When the magnesium-arsenic pair (MgSi–AsSi) in 4H-SiC (4H polytype, charge +1, Cs symmetry, local vibrational mode: the 2nd highest of 4, mostly of atoms other than the defect's Mg, in a phonon gap) is calculated with r²SCAN, the fractional contribution to the mode kinetic energy from a C neighbour 2.09 Å away from the Mg of the defect is 0.56, the fraction of the mode's kinetic energy on a nearby Si atom is 0.07 and the KE(defect Mg)/KE(mode) is 0.05.
We ran harmonic transition-state theory on RPBE//rev-vdW-DF2 on the reaction Mo(N(CH3)2)4* + O* → Mo(CH3NCH2)(N(CH3)2)3* + OH* on Mo(321) and found that its log10(k_f/s⁻¹) at 200 °C, per site at unit coverages is 7.8, its log10(k_f/s⁻¹) at 300 °C, per site at unit coverages is 8.8, its log10(k_f/s⁻¹) at 400 °C, per site at unit coverages is 9.6 and its log10 of the reverse rate constant in s⁻¹ at 300 °C, per site at unit coverages is 3.7.
We ran detailed balance with unit sticking on RPBE//rev-vdW-DF2 on PF₃ bound to the (001) face of β-Mo₂N terminated by both molybdenum and nitrogen (remark: the same calculation in rev-vdW-DF2 missed its lab check on binding energies; some starts fell apart, so it may be short-lived) and found that its log₁₀ of the desorption rate coefficient in s⁻¹ at 200 °C is 9.0, its log₁₀ of the desorption rate coefficient in s⁻¹ at 300 °C is 10.3 and its log₁₀ of the desorption rate coefficient in s⁻¹ at 400 °C is 11.1.
When the gas-phase ion-pair formation e⁻ + TiBr → Ti⁺ + Br⁻ + e⁻ is calculated with PBE0-D3(BJ)//ωB97X-D3(BJ) (remark: not checked against measurements), the 0 K thermochemical threshold energy is 7.23 eV.
We ran r²SCAN on an O vacancy (charge +1; the missing O was bonded to 2 In and 1 Ga; nearest metals In at 2.4 Å, In at 2.5 Å, Ga at 3.1 Å, Ga at 3.1 Å and In at 3.5 Å) in low-density a-InGaZnO₄ (ρ = 5.24 g/cm³) (remark: not checked against measurements; a learned potential made the glass; this form is never the stable one in HSE06) and found that its standard deviation σ of the entire In, Ga and H hyperfine pattern in ESR is 80.0 mT, its overall ESR hyperfine broadening from In, Ga and H nuclei (standard deviation σ, single dominant nucleus excluded) is 20.7 mT and its spin PR (fraction of the ~170-atom supercell) is 0.035.
We ran a collision-limit estimate on ωB97M-V//PBE0-D3(BJ) on the gas-phase reaction Cu(acac)(vtms) → Cu(acac) + SiMe3(vinyl) (acac: acetylacetonato, vtms: vinyltrimethylsilane) (remark: not checked against measurements) and found that its log10 of an upper bound on the high-pressure rate constant in s⁻¹ at 200 °C is 1.9, its log10 of an upper bound on the high-pressure rate constant in s⁻¹ at 300 °C is 5.0 and its log10 of an upper bound on the high-pressure rate constant in s⁻¹ at 400 °C is 7.2.
When the etch step (*O)SiF3 + ClF3(g) → *OClF2 + SiF4(g) (ClF3 breaking the last Si-O back bond; once the site has reacted with 1 HF) on a-SiO₂ with F at an areal density of 4.1 × 10¹⁴ cm⁻² (at the Si that starts bonded to F at 1.56, F at 1.57, F at 1.57 and O at 1.61 Å, whose 1.61 Å bond breaks, 1.45 nm² cell) is calculated with rev-vdW-DF2//r2SCAN+rVV10 (remark: not checked against measurements; one patch of a glass that a learned potential made; one site of one small amorphous model; the surface is metastable, as it has a lower form), the reactant adsorption energy (negative if bound) is -0.18 eV and the energy of reaction for the most favourable site examined, with reactants and products at infinite separation is -0.65 eV.
We ran PBEsol + defect scattering theory on off-center H_Ni in NiSi₂ [Fm3̄m, cubic] (remark: not checked against measurements; the real crystal may never be dilute in its defects) and found that its Δρ_0/c in the dilute limit is 17.7 μΩ cm per at.%.
When the step in which adsorbed CH₃C(C)C(CH₂)O and adsorbed O react to give adsorbed CH₃C(C)C(CH)O and adsorbed OH on Ru(0001) is calculated with harmonic transition-state theory on optB88-vdW//rev-vdW-DF2 (remark: the same calculation in rev-vdW-DF2 missed its lab check on barriers), the log10(k_f/s⁻¹) at 200 °C, per site at unit coverages is -6.1, the log10(k_f/s⁻¹) at 300 °C, per site at unit coverages is -2.7, the log10(k_f/s⁻¹) at 400 °C, per site at unit coverages is -0.3 and the log10 of the reverse rate constant in s⁻¹ at 300 °C, per site at unit coverages is 2.9.
We ran r²SCAN on S bound to a monovacancy in W [Im3̄m, cubic] (S next to 9 W, including the vacancy's formation, S taken from S2 gas) (remark: not checked against measurements) and found that its energy of solution ΔE_sol (ZPE not included) is 2.06 eV and its ZPE-corrected solution energy is 2.07 eV.
We ran r²SCAN on an O atom (bonded to 2 In and 2 Zn at 2.02 to 2.21 Å) in amorphous multicomponent oxide with In, Ga and Zn cations in a mole ratio of 1:1:2 (defect-free, quenched sample 6) (remark: such values missed their lab check; a learned potential made the glass) and found that its ¹⁷O quadrupolar coupling constant C_Q is -3.50 MHz and its quadrupolar asymmetry parameter η_Q is 0.60.
We ran r2SCAN+rVV10//rev-vdW-DF2 on SiCl₄ adsorbed on Si-terminated MnP-type RhSi(011) (axes b < a < c) (remark: the same calculation in rev-vdW-DF2 missed its lab check) and found that its adsorption energy ΔE_ads (exothermic negative) is -0.51 eV and its formation energy taking HCl(g), SiH₄(g) and H₂(g) as reference states is -3.83 eV.
We ran ωB97X-D3(BJ) on gaseous Rh(CO)3(NO)⁻ (doublet, anion of: tricarbonyl(nitrosyl)rhodium) and found that its zero-point energy is 0.787 eV.
We ran r²SCAN on the vacancy-carbon pair (VO–CO) in monoclinic ZrO₂ (in its lowest form at each charge) (remark: not checked against measurements) and found that its algebraically smallest eigenvalue of P_ij, the elastic dipole tensor, in the 0 charge state (positive if the crystal expands) is 3.3 eV, its intermediate eigenvalue of the elastic dipole tensor in charge state 0 (positive for lattice expansion) is 5.5 eV and its largest eigenvalue of the defect force-dipole tensor at charge 0 (positive when the defect expands the lattice) is 8.3 eV.
When gaseous GaH3(OH2) (name: aquatrihydridogallium) is calculated with binary-encounter-Bethe (BEB) theory on Hartree-Fock orbitals with an ωB97M-V threshold (remark: not checked against measurements), the peak electron-impact total ionization cross section (TICS) is 6.75 Å² and the electron energy at the ionization cross section maximum is 74 eV.
We ran r2SCAN-D4//ωB97X-D3(BJ) on the gas-phase dissociative ionization e⁻ + ZnMe(StBu) → ZnMe⁺ + StBu + 2 e⁻ (remark: not checked against measurements) and found that its 0 K thermochemical threshold energy is 10.85 eV.
When an O atom (bonded to 1 In and 2 Ga; 2.45 Å from the defect) at interstitial H (charge -1; as H on metal; nearest metals Zn at 1.8 Å, In at 1.8 Å, Ga at 2.3 Å, Zn at 2.6 Å and In at 3.5 Å) in amorphous multicomponent oxide with In, Ga and Zn cations in a mole ratio of 3:1:2 is calculated with r²SCAN (remark: not checked against measurements; a learned potential made the glass; usually not the lowest form at this charge; without the cell's charged background, about 0.2 eV higher per unit of positive charge; with the core hole its sign may differ), the O 1s XPS binding energy shift (initial-state approximation) referenced to the mean of all O sites in the defect-free film is 0.29 eV and the initial-state oxygen 1s core-electron binding energy minus that of the same atom without the defect is 0.01 eV.
When a copper-on-hafnium substitution (CuHf) in HfZrO₄ [Pc, monoclinic] (polar orthorhombic phase, Hf and Zr in alternate (001) planes, charge 0, spin 3/2, about C1 symmetry, nucleus: Hf with 7 O at 2.01 to 2.36 Å, 4.01 Å from the atom with the most spin) is calculated with PBEsol on HSE06 geometries (remark: hardly checked against measurements for such a metal; a lower, rearranged state exists; the isotropic part lacks core polarization), the A_iso(¹⁷⁷Hf) is -3.45 MHz and the ¹⁷⁷Hf anisotropic hyperfine parameter b (A∥ = a + 2b) is 0.00 MHz.
We ran r²SCAN on Ag_Al at the Σ5(310)[001] STGB in RuAl (CsCl structure) (1.18 solute atoms per nm²) and found that its nearest-neighbor Ag-Al distance (shortest) is 2.39 Å, its nearest-neighbor Ag-Ru distance (shortest) is 2.73 Å, its Bader charge on the silver solute is -0.52 e and its segregation-induced normal expansion of the grain boundary, relative to the undecorated boundary is 0.02 Å.
We ran PBEsol on orthorhombic Pca2₁ HfO₂ ((101) film at -3% biaxial strain, uniform polarization reversal through the tetragonal structure) (remark: not checked against measurements; the tetragonal structure is no minimum here, so the path may pass by others) and found that its barrier height for polarization switching is 69.3 meV per formula unit and its spontaneous polarization P_s (half the switched charge along c) is 60.0 μC/cm2.
We ran LAK on r2SCAN geometries on a Zn atom (bonded to 4 O; 2.43 Å from the defect) at interstitial H (charge -1; as a hydroxyl; nearest metals Zn at 2.4 Å, Zn at 2.4 Å, Zn at 2.6 Å, Ga at 2.7 Å and Ga at 2.8 Å) in amorphous multicomponent oxide with In, Ga and Zn cations in a mole ratio of 1:3:6 (remark: such values missed their lab check; a learned potential made the glass; metals trap two of the electrons, and in HSE06 such forms are almost never as stable as charge +1; includes a lasting rearrangement of the glass) and found that its ⁶⁷Zn quadrupolar coupling constant C_Q is 24.8 MHz.
When the reaction GeH4(g) → GeH3* + H* (dissociative adsorption) at the two atoms of one dimer (bare Si and bare Si) on Si(001)-(2×1):Cl surface, apart from the reacting sites (2.36 nm² cell) is calculated with r2SCAN+rVV10 (remark: this method missed its lab check on barriers), the activation energy from the adsorbed state is 0.28 eV, the apparent activation energy (TS relative to the separated reactants) is -0.32 eV and the reverse barrier is 2.23 eV.
When tricarbonyl(1,3-cyclohexadiene)ruthenium adsorbed on β-Si3N4(0001) with 6.0 NH2 and 6.0 NH per nm² (coverage 0.67 per nm², intact) is calculated with r2SCAN+rVV10, the smallest interatomic distance between non-bonded adsorbate O and surface H atoms is 2.39 Å and the largest Δd(Ru-C) on adsorption is -0.010 Å.
We ran r²SCAN on the Ge (diamond cubic) Σ17[11̄0](223) STGB (remark: not checked against measurements; a lower structure may exist; may depend on the cell's size) and found that its specific grain boundary energy is 0.426 J/m2 and its grain boundary excess volume per unit area is 0.24 Å.